Computed values

reaction CuCl* + Al* → AlCl* + Cu* on Al-terminated θ-CuAl2(001) precovered with 15.7 Al per nm², cell cross-section 1.46 nm^2 by harmonic transition-state theory on r²SCAN+rVV10//rev-vdW-DF2 (remark: the same calculation in rev-vdW-DF2 missed its lab check on clean surfaces' barriers; the surface itself rearranges; an adsorbed state may be short-lived; it may split as it lands; the barrier may be too low, as DFT didn't follow the whole path; only an estimate, as no saddle converged) => log10 k_fwd (s⁻¹ per site, unit coverages) at 200 °C 9.2, log10 k_fwd (s⁻¹ per site, unit coverages) at 300 °C 9.8, log10 k_fwd (s⁻¹ per site, unit coverages) at 400 °C 10.2
the reaction RuF* + H* → Ru* + HF* on Al-terminated RuAl(100) by harmonic transition-state theory on r²SCAN+rVV10//rev-vdW-DF2 (remark: the same calculation in rev-vdW-DF2 missed its lab check on barriers; an earlier saddle may be higher) => log10 k_fwd (s⁻¹ per site, unit coverages) at 200 °C 0.1, log10 k_fwd (s⁻¹ per site, unit coverages) at 300 °C 2.3, log10 k_fwd (s⁻¹ per site, unit coverages) at 400 °C 3.8, log10 of the reverse rate constant in s⁻¹ at 300 °C, per site at unit coverages 11.2
the reaction cyclo[C(CH3)(NCH3)N(CH3)SiH]* → cyclo[C(CH3)(NCH3)N(CH3)Si]* + H* on Ir(111) by harmonic transition-state theory on optB88-vdW//rev-vdW-DF2 (remark: the same calculation in rev-vdW-DF2 missed its lab check on barriers; a bond is so stretched that an adsorbate may be little more than its pieces) => log10 of the forward rate constant in s⁻¹ at 200 °C 8.4, log10 of the forward rate constant in s⁻¹ at 300 °C 9.2, log10 of the forward rate constant in s⁻¹ at 400 °C 9.9
step in which adsorbed CCHCHCHO and adsorbed O react to give adsorbed CCHCHCO and adsorbed OH on Ru(10-11) by harmonic transition-state theory on RPBE//rev-vdW-DF2 => log10 k_fwd (s⁻¹ per site, unit coverages) at 200 °C -1.9, log10 k_fwd (s⁻¹ per site, unit coverages) at 300 °C 0.8, log10 k_fwd (s⁻¹ per site, unit coverages) at 400 °C 2.7, log10 of the reverse rate constant in s⁻¹ at 300 °C, per site at unit coverages 2.5
MoO(acac)* → MoO* + acac* on Mo(111), acac: acetylacetonate by harmonic transition-state theory on rev-vdW-DF2 (remark: this method missed its lab check on barriers; only an estimate, as no saddle converged) => log10 of the forward rate constant in s⁻¹ at 200 °C 2.2, log10 of the forward rate constant in s⁻¹ at 300 °C 4.2, log10 of the forward rate constant in s⁻¹ at 400 °C 5.6, log10 of the reverse rate constant in s⁻¹ at 300 °C, per site at unit coverages 3.4
the reaction SiH3Cl* → SiH3* + Cl* on Si-terminated CoSi2(111) precovered with 16.1 Si per nm², 1.12 nm² cell by harmonic transition-state theory on rev-vdW-DF2 (remark: this method missed its lab check on clean surfaces' barriers) => log10 of the forward rate constant in s⁻¹ at 200 °C 3.5, log10 of the forward rate constant in s⁻¹ at 300 °C 5.0, log10 of the forward rate constant in s⁻¹ at 400 °C 6.0, log10 of the reverse rate constant in s⁻¹ at 300 °C, per site at unit coverages -2.9, log10 of the reactive sticking coefficient at 300 °C -7.6
formation of SiCl2* and OH* from SiCl2OH* on (10-11)-oriented hexagonal MoSi2 with a terminating Si layer by harmonic transition-state theory on rev-vdW-DF2 (remark: this method missed its lab check on barriers) => log10 of the forward rate constant in s⁻¹ at 200 °C 11.3, log10 of the forward rate constant in s⁻¹ at 300 °C 11.6, log10 of the forward rate constant in s⁻¹ at 400 °C 11.8, log10 of the reverse rate constant in s⁻¹ at 300 °C, per site at unit coverages 10.4
reaction BC* → B* + C* on Al/Ir-terminated IrAl(110) by harmonic transition-state theory on RPBE//rev-vdW-DF2 => log10 of the forward rate constant in s⁻¹ at 200 °C -1.5, log10 of the forward rate constant in s⁻¹ at 300 °C 1.1, log10 of the forward rate constant in s⁻¹ at 400 °C 2.9, log10 of the reverse rate constant in s⁻¹ at 300 °C, per site at unit coverages 3.0
reaction dmap* + HI* → Hdmap* + I* on Ni(111), Hdmap: 1-dimethylamino-2-propanol, dmap: 1-dimethylamino-2-propoxide by harmonic transition-state theory on rev-vdW-DF2 (remark: this method missed its lab check on barriers; the path may rise further; only an estimate, as no saddle converged) => log10 k_fwd (s⁻¹ per site, unit coverages) at 200 °C 6.7, log10 k_fwd (s⁻¹ per site, unit coverages) at 300 °C 7.8, log10 k_fwd (s⁻¹ per site, unit coverages) at 400 °C 8.5, log10 of the reverse rate constant in s⁻¹ at 300 °C, per site at unit coverages -1.9
reaction Ni(CH2CHCH)* → Ni* + CH2CHCH* on Ni-terminated δ-Ni2Si(100) (axes b < a < c) by harmonic transition-state theory on optB88-vdW//rev-vdW-DF2 (remark: the same calculation in rev-vdW-DF2 missed its lab check on barriers; the saddle has no imaginary mode on a rigid slab) => log10 of the forward rate constant in s⁻¹ at 200 °C 9.1, log10 of the forward rate constant in s⁻¹ at 300 °C 9.8, log10 of the forward rate constant in s⁻¹ at 400 °C 10.3, log10 of the reverse rate constant in s⁻¹ at 300 °C, per site at unit coverages 10.3
the reaction H2* + Cl* → HCl* + H* on Rh(111) precovered with 4.0 Cl per nm², 1.01 nm² cell by harmonic transition-state theory on r²SCAN+rVV10//rev-vdW-DF2 (remark: the same calculation in rev-vdW-DF2 missed its lab check on clean surfaces' barriers; a stray imaginary mode, so a lower structure may lie near; DFT didn't follow the whole path; the slab's lower magnetic state isn't used) => log10 k_fwd (s⁻¹ per site, unit coverages) at 200 °C 5.4, log10 k_fwd (s⁻¹ per site, unit coverages) at 300 °C 6.9, log10 k_fwd (s⁻¹ per site, unit coverages) at 400 °C 8.0
*HfNBr2 → *HfNBr + *Br on the Hf/N-terminated HfN(100) facet by harmonic transition-state theory on optB88-vdW//rev-vdW-DF2 (remark: the same calculation in rev-vdW-DF2 missed its lab check on barriers; the program warned about an electronic state) => log10 of the forward rate constant in s⁻¹ at 200 °C 4.3, log10 of the forward rate constant in s⁻¹ at 300 °C 5.8, log10 of the forward rate constant in s⁻¹ at 400 °C 6.8, log10 of the reverse rate constant in s⁻¹ at 300 °C, per site at unit coverages 8.1
elementary step C2H6* + * → C2H5* + H* on Al3Ta(110) with Al termination by harmonic transition-state theory on rev-vdW-DF2 (remark: this method missed its lab check on barriers) => log10 of the forward rate constant in s⁻¹ at 200 °C -4.1, log10 of the forward rate constant in s⁻¹ at 300 °C -1.4, log10 of the forward rate constant in s⁻¹ at 400 °C 0.5, log10 of the reverse rate constant in s⁻¹ at 300 °C, per site at unit coverages 3.8, log10 of the reactive sticking coefficient at 300 °C -13.6
the reaction SiH3I* → SiH3* + I* on Si-terminated NbSi2(10-12) by harmonic transition-state theory on r²SCAN+rVV10//rev-vdW-DF2 (remark: the same calculation in rev-vdW-DF2 missed its lab check on barriers; it probably has a faster way to split) => log10 of the forward rate constant in s⁻¹ at 200 °C 9.8, log10 of the forward rate constant in s⁻¹ at 300 °C 10.2, log10 of the forward rate constant in s⁻¹ at 400 °C 10.5, log10 of the reverse rate constant in s⁻¹ at 300 °C, per site at unit coverages -2.3, log10 of the reactive sticking coefficient at 300 °C -1.2
reaction tmeda* → CH3N(CH2)CH2CH2N(CH3)CH3* + H* on Ni/Si-terminated NiSi(111), tmeda: tetramethylethylenediamine by harmonic transition-state theory on RPBE//rev-vdW-DF2 => log10 of the forward rate constant in s⁻¹ at 200 °C 2.8, log10 of the forward rate constant in s⁻¹ at 300 °C 4.8, log10 of the forward rate constant in s⁻¹ at 400 °C 6.2, log10 of the reverse rate constant in s⁻¹ at 300 °C, per site at unit coverages 2.5, log10 of the reactive sticking coefficient at 300 °C -16.2
reaction SiH3CH2CHCH2* → CH2CHCH2* + SiH3* on Si-terminated MnP-type RhSi(011) (axes b < a < c) by harmonic transition-state theory on r²SCAN+rVV10//rev-vdW-DF2 (remark: the same calculation in rev-vdW-DF2 missed its lab check on barriers; it probably has a faster way to split) => log10 of the forward rate constant in s⁻¹ at 200 °C -4.2, log10 of the forward rate constant in s⁻¹ at 300 °C -1.0, log10 of the forward rate constant in s⁻¹ at 400 °C 1.2, log10 of the reverse rate constant in s⁻¹ at 300 °C, per site at unit coverages -11.0, log10 of the reactive sticking coefficient at 300 °C -9.6
reaction WH2Cp2* → WH2(Cp)* + (Cp)* on W(110) by harmonic transition-state theory on rev-vdW-DF2 (remark: this method missed its lab check on barriers; the barrier may be too low, as DFT didn't follow the whole path; the barrier may be far too high, as the path may not begin at the reactant's lowest pose; it probably has a faster way to split) => log10 of the forward rate constant in s⁻¹ at 200 °C 8.0, log10 of the forward rate constant in s⁻¹ at 300 °C 8.8, log10 of the forward rate constant in s⁻¹ at 400 °C 9.4, log10 of the reverse rate constant in s⁻¹ at 300 °C, per site at unit coverages 5.6, log10 of the reactive sticking coefficient at 300 °C 0.0
the reaction AlCl3* → AlCl2* + Cl* on Al/Sc-terminated Al3Sc(111) by harmonic transition-state theory on optB88-vdW//rev-vdW-DF2 (remark: the same calculation in rev-vdW-DF2 missed its lab check on barriers) => log10 of the forward rate constant in s⁻¹ at 200 °C 11.6, log10 of the forward rate constant in s⁻¹ at 300 °C 11.8, log10 of the forward rate constant in s⁻¹ at 400 °C 11.9, log10 of the reverse rate constant in s⁻¹ at 300 °C, per site at unit coverages 9.8, log10 of the reactive sticking coefficient at 300 °C 0.0
*CH3C(CH2)CH3 → *CH3C(CH)CH3 + *H over Cu(111) by harmonic transition-state theory on rev-vdW-DF2 (remark: this method missed its lab check on barriers) => log10 of the forward rate constant in s⁻¹ at 200 °C -1.5, log10 of the forward rate constant in s⁻¹ at 300 °C 1.0, log10 of the forward rate constant in s⁻¹ at 400 °C 2.7, log10 of the reverse rate constant in s⁻¹ at 300 °C, per site at unit coverages 6.3, log10 of the reactive sticking coefficient at 300 °C -10.7
reaction Al(iPr-amd)Cl* → AlCl* + iPr-amd* on Al/Co-terminated CoAl(110), iPr-amd: N,N'-diisopropylacetamidinate by harmonic transition-state theory on r²SCAN+rVV10//rev-vdW-DF2 (remark: the same calculation in rev-vdW-DF2 missed its lab check on barriers; the program warned about an electronic state; the slab's lower magnetic state isn't used) => log10 of the forward rate constant in s⁻¹ at 200 °C 2.7, log10 of the forward rate constant in s⁻¹ at 300 °C 4.2, log10 of the forward rate constant in s⁻¹ at 400 °C 5.2
reaction Ti(CH3)Cl3(a) → Ti(CH3)Cl2(a) + Cl(a) on Al-terminated γ-TiAl(110) by harmonic transition-state theory on optB88-vdW//rev-vdW-DF2 (remark: the same calculation in rev-vdW-DF2 missed its lab check on barriers) => log10 of the forward rate constant in s⁻¹ at 200 °C 7.9, log10 of the forward rate constant in s⁻¹ at 300 °C 8.9, log10 of the forward rate constant in s⁻¹ at 400 °C 9.6, log10 of the reverse rate constant in s⁻¹ at 300 °C, per site at unit coverages 12.1, log10 of the reactive sticking coefficient at 300 °C 0.0
the reaction MoHCp2* → MoH(Cp)* + (Cp)* on Si-terminated Mo3Si(110) by harmonic transition-state theory on rev-vdW-DF2 (remark: this method missed its lab check on barriers) => log10 of the forward rate constant in s⁻¹ at 200 °C 12.2, log10 of the forward rate constant in s⁻¹ at 300 °C 12.2, log10 of the forward rate constant in s⁻¹ at 400 °C 12.3, log10 of the reverse rate constant in s⁻¹ at 300 °C, per site at unit coverages 0.8
dissociation of adsorbed CHNH2 into adsorbed CNH2 and H on Mo/N-terminated β-Mo2N(001) by harmonic transition-state theory on r²SCAN+rVV10//rev-vdW-DF2 (remark: the same calculation in rev-vdW-DF2 missed its lab check on barriers) => log10 of the forward rate constant in s⁻¹ at 200 °C 11.2, log10 of the forward rate constant in s⁻¹ at 300 °C 11.6, log10 of the forward rate constant in s⁻¹ at 400 °C 11.8, log10 of the reverse rate constant in s⁻¹ at 300 °C, per site at unit coverages 5.8
reaction Ti(CH3CH(CH3)O)4(NH2)* → Ti(CH3CH(CH3)O)4(NH)* + H* on N/Ti-terminated TiN(100) by harmonic transition-state theory on rev-vdW-DF2 (remark: this method missed its lab check on barriers) => log10 of the forward rate constant in s⁻¹ at 200 °C 0.3, log10 of the forward rate constant in s⁻¹ at 300 °C 2.6, log10 of the forward rate constant in s⁻¹ at 400 °C 4.2, log10 of the reverse rate constant in s⁻¹ at 300 °C, per site at unit coverages 8.8